Computed values

r²SCAN predicts that a Ga atom (neighbours O at 1.82, 1.84 and 1.93 Å; H at 1.60 Å; nearest metal Ga at 2.71 Å; 1.6 Å from the defect) at an O vacancy holding one H (charge 0; as H on metal; the missing O was bonded to 3 Ga; nearest metals Ga at 1.6 Å, Ga at 2.1 Å, Ga at 2.1 Å, Zn at 3.4 Å and Ga at 3.5 Å) in amorphous Ga-Zn mixed oxide with a molar Ga-to-Zn ratio of 2:1 (remark: not checked against measurements; a learned potential made the glass; this method's Ga and In couplings were 30 to 70% too small in two measured radicals; the isotropic part lacks core polarization; this form is never the stable one in HSE06) has a ⁶⁹Ga isotropic hyperfine coupling constant of 760 MHz, a ⁶⁹Ga hyperfine tensor principal component with the smallest absolute value of 731 MHz, a ⁶⁹Ga hyperfine tensor eigenvalue of second-largest magnitude of 734 MHz and a ⁶⁹Ga hyperfine tensor eigenvalue of greatest magnitude of 815 MHz.
r²SCAN predicts that Mn at the Σ5 symmetric tilt grain boundary on the (210) plane with [001] tilt axis in fcc Ir (on the most open Ir site of the GB, 1 solute/0.83 nm²) (remark: this method missed its lab check) has an E_seg vs. substitutional solute in bulk Ir (E_seg < 0: segregation favored) of -0.11 eV.
r2SCAN+rVV10 gives a free-standing (011) slab of polar orthorhombic (Pca21) HfO2 with 6 cation layers (polar axis: c, adsorbates: none) (remark: not checked against measurements; it may have no barrier to the lower form; only metastable) an interlayer spacing between cation layers 1 and 2 (numbered from the positively polarized surface) of 1.708 Å, an interlayer spacing between cation layers 2 and 3 (numbered from the positively polarized surface) of 1.836 Å, an interlayer spacing between cation layers 3 and 4 (numbered from the positively polarized surface) of 1.678 Å, an interlayer spacing between cation layers 4 and 5 (numbered from the positively polarized surface) of 1.979 Å and an interlayer spacing between cation layers 5 and 6 (numbered from the positively polarized surface) of 1.481 Å.
rev-vdW-DF2 gives the surface reaction Ti(NH)I2_ads → TiNI2_ads + H_ads on TiN(100), N/Ti termination (remark: this method missed its lab check) an energy barrier for the surface reaction from the adsorbed initial state of 1.23 eV.
r²SCAN predicts that an In atom (bonded to 6 O; 3.03 Å from the defect) at interstitial H (charge -1; as a hydroxyl; nearest metals Ga at 2.4 Å, Zn at 2.5 Å, Ga at 2.6 Å, Zn at 2.6 Å and Zn at 3.0 Å) in amorphous InGaZnO4 of low density (5.24 g/cm³) (remark: not checked against measurements; a learned potential made the glass; metals trap two of the electrons, and in HSE06 such forms are almost never as stable as charge +1; includes a lasting rearrangement of the glass; without the cell's charged background, about 0.2 eV higher per unit of positive charge; with the core hole its sign may differ) has a ΔE_B(In 1s, initial state) with respect to the pristine-film In average of -0.54 eV and a defect-induced initial-state shift in the In 1s binding energy of the same atom of 0.03 eV.
HSE06 (partly with r2SCAN force constants) + T-matrix and Boltzmann transport predicts that the Y_C defect in 3C-carborundum (No. 216) (off-centre Y configuration, q = +3, n_def = 1 × 10^20 cm^-3, phonon–electron scattering omitted) (remark: the same calculation in r2SCAN missed its lab check on dopants that give free carriers; the defect's scattering is probably a little low; may not be converged in the phonon mesh; from a small supercell, whose images affect the defect strongly) has a LTC at room temperature with the defect modelled solely by changes in interatomic force constants of 186 W m⁻¹ K⁻¹.
r²SCAN predicts that Al-substituted polar orthorhombic HfO2 with Al on 6.25% of cation sites and 1.56% of the O sites vacant to compensate it ((001) film, -3% biaxial strain, one Hf30Al2O63 SQS) (remark: not checked against measurements) has a mean static relative permittivity at constant strain of 21.4, an ε_⊥ (static, normal to the film plane, fixed strain) of 25.4, an average high-frequency dielectric constant ε_∞ of 4.65, a long-axis (a) static dielectric constant, strain-clamped of 18.2, an ε_b at fixed strain (static) of 20.7 and an ε_33^S (static, polar axis c) of 25.4.
r²SCAN gives Zn substituting for Al at the Σ3 (112)[1-10] symmetric tilt grain boundary in CsCl-type NiAl (one solute atom per 0.80 nm²) (remark: not checked against measurements) a solute-induced change in the work of separation per solute atom in the Rice-Wang model, lowest-energy site on either fracture surface (negative = embrittling) of -0.16 eV, an areal change in separation energy caused by the solute, for the most favorable site on either fracture surface of -0.03 J m-2 and a segregation energy at the free surface for the solute in its preferred site on either fracture surface, zero at a substitutional site in bulk NiAl (negative = segregates) of -0.36 eV.
ωB97M-V without VV10//ωB97X-D3(BJ) predicts that gaseous LaCl3(SMe2) (name: trichloro(dimethyl sulfide)lanthanum) (remark: not checked against measurements) has a mean static electronic polarizability ⟨α⟩ of 19.8 Å³.
rev-vdW-DF2//r2SCAN+rVV10 predicts that the reaction Si3H8(g) → Si2H5* + SiH3* (dissociative adsorption) at two neighbouring rebonded atoms at a step's foot (bare Si and bare Si) on otherwise H-passivated Si(001)-2×1 surface with rebonded SB steps (periodic surface cell, 4.73 nm²) (remark: not checked against measurements) has a pre-reaction adsorption energy, negative when bound of -0.59 eV and an E_rxn (product vs. separated reactants) of -2.83 eV.
LAK + Landauer transport gives the Ir(111)/IrAl(110) interface (fcc/CsCl structure) (bottom → top, 15:8 surface cells, ε_max = 1.9%, close-packed rows ∥) (remark: the same calculation in r2SCAN missed its lab check on sharp joins of pure metals; an idealized interface) a RA product of 5.55 fΩ m², an average reflection probability R for electrons incident from the lower Ir side of 92.7 %, a R̄ (incident from the upper IrAl) of 54.3 % and a Landauer conductance per unit area of 0.1326 ×10¹⁵ S/m².
B3LYP-D4/C-PCM predicts that the aqueous cleavage of the Si-N bond of Si(NHSiH3)2F-NHSiH3 (a cluster model of silicon nitride) by NH2OH (by its O) (associative attack at 1 molar etchant, with 3 more water molecules included explicitly) (remark: this method missed its lab check; ωB97M-V's Si-N barriers are far below those from measured etch rates) has a free energy difference at 25 °C between the two points that fix the ωB97M-V barrier (upper minus lower) of 73.6 kJ mol⁻¹.
r2SCAN+rVV10 gives S-covered Cu(110) at a coverage of 16.7 S atoms/nm², starting from the clean surface (0.72 nm^2 surface supercell) (remark: a rebuilt layer, which a real surface needn't reach) a pre-modification mean Bader charge, lifted surface Cu bonded to 3 added S of -0.01 e, a mean q_Bader(Cu) after modification, lifted surface Cu bonded to 3 added S atoms of 0.48 e, a bond length d_avg before modification (unbroken backbonds to Cu neighbors, lifted surface Cu coordinated to 3 added S) of 2.485 Å and a ⟨d_Cu–Cu⟩ of intact back bonds on the modified surface (lifted surface Cu bearing 3 added S) of 2.749 Å.
r²SCAN gives an O atom (bonded to 2 In, 1 Ga and 1 Zn; 2.71 Å from the defect) at interstitial H (charge -1; as H on metal; nearest metals In at 2.0 Å, In at 2.0 Å, In at 2.3 Å, Zn at 3.0 Å and Zn at 3.0 Å) in non-crystalline In–Ga–Zn oxide with [In]:[Ga]:[Zn] = 4:2:3 (remark: not checked against measurements; a learned potential made the glass; usually not the lowest form at this charge; includes a lasting rearrangement of the glass; without the cell's charged background, about 0.2 eV higher per unit of positive charge; with the core hole its sign may differ) a ΔE_B(O 1s, initial state) with respect to the pristine-film O average of 0.15 eV and a defect-induced initial-state shift in the O 1s binding energy of the same atom of -0.04 eV.
HSE predicts that a vacancy of O next to a vacancy of Zr in HfZrO4 (Pc) (polar orthorhombic phase, Hf and Zr in alternate (001) planes, charge -3, spin 1/2, on the O site with 1 Hf and 2 Zr at a mean 2.11 Å, about C1 symmetry, nucleus: O with 2 Hf at 2.13 to 2.22 Å and 2 Zr at 2.13 to 2.33 Å, 2.13 Å from the atom with the most spin) has a ¹⁷O principal hyperfine coupling constant (smallest in magnitude) of -10.2 MHz, an intermediate-magnitude principal value of the ¹⁷O hyperfine tensor of -10.5 MHz, a ¹⁷O principal hyperfine coupling constant (largest in magnitude) of -27.1 MHz and a core correction A_1c to the ¹⁷O Fermi-contact hyperfine coupling of 3.34 MHz.
RPBE gives W (wolfram) (No. 229) (strained along the (111) plane normal, no lateral cell relaxation) (remark: not checked against measurements) a theoretical strength in uniaxial strain, taken at the first true-stress peak of 48.2 GPa and an engineering strain corresponding to the ideal tensile strength of 30 %.